First-principles data

zincite (ZnO), Te substituting for Zn (TeZn), 1 in 18; hybrid DFT (HSE06); computed widest gap near the Fermi level 1.243 eV; computed gap between filled and empty levels 1.221 eV [measured: undoped ZnO (P63mc): band gap = 3.2 eV (300 K)]
Ca2YZn3, (110)-oriented film, about 8 Å thick, with Sr for the outermost Ca; DFT (PBEsol); density of states within about 0.2 eV of the Fermi level 0.991 states/eV per atom
SrCaIr2Si2 (P4mm), Co substituting for Ir, 1 in 8; DFT-LDA; density of states within about 0.4 eV of the Fermi level 0.491 states/eV per atom
Y2Cu2O5 (C2/m), (010) surface, 5.8 Å film; r²SCAN+rVV10+SOC; electron affinity 4.13 eV
Hf3TiS4Se4 (P-3m1); DFT (r2SCAN); computed gap between filled and empty levels 0.116 eV
Rb2NaAs (P6_3/mmc), Ge substituting for As (GeAs), 1 in 8; DFT (PBEsol) (remark: doubtful: the moment doesn't fit the electron count, so bands are partly filled on this k-mesh); computed gap between filled and empty levels 0.000 eV
CuAgAl2S2Te2 (P1); DFT (PBEsol); hole mass (harmonic mean over directions) 0.343 m_e; shear modulus (Hill average) 24.05 GPa; Young's modulus (Hill average) 64.25 GPa; highest zone-centre vibration of the computed cell 414.0 cm⁻¹; energy of mixing from CuAlSTe and AgAlSTe in the Cc structure 6.361 meV/atom; Poisson's ratio (Hill average) 0.336
CsBC2F8 (P2_1/m), Br substituting for F (BrF) (site 2 of 5), 1 in 16; DFT (r2SCAN); lattice constant a 6.044 Å; lattice constant b 7.461 Å; lattice constant c 8.469 Å; mean distance from the doped site to its nearest neighbour 1.973 Å; change in volume per atom 7.843 %
Mg2Au3Ag4(001) slab (C2/m), 8.1 Å film; hybrid DFT (HSE06); computed band gap 0.00 eV
K2CuO2, (110)-oriented film, about 11 Å thick (on the ordered crystal's own axes), with Ni for the outermost Cu; DFT-LDA (remark: doubtful: the run may have ended in a false, metastable or unconverged electronic or spin state); density of states within about 0.2 eV of the Fermi level 0.991 states/eV per atom; spin polarisation near the Fermi level -1.89 %; largest spin moment on one atom 1.156 μB
Zr3TiS8, neutral S vacancy (next to 1 Ti and 2 Zr) in a sheet, 36-atom cell; DFT (PBEsol) (remark: doubtful: the moment doesn't fit the electron count, so bands are partly filled on this k-mesh); net spin moment of the cell 1.343 μB; largest spin moment on one atom 0.245 μB
Zr4InGeN2 (P-6m2), (11-20) surface, 8.1 Å film; r²SCAN+SOC; density of states within about 0.2 eV of the Fermi level 0.512 states/eV per atom